TiZrN2 [R-3m] by r2SCAN+DMFT at 600 K with no U on the anions, paramagnetic => lowest DMFT plasmon energy Ep (most conductive polarization or polarization average) 2.93 eV
ReVO4 [Cmmm], double counting: following, bands: r2scan, kelvin: 600, wavelength: 633 by r2SCAN+DMFT at 600 K with no U on the anions, paramagnetic => lowest DMFT plasmon energy Ep (most conductive polarization or polarization average) 2.56 eV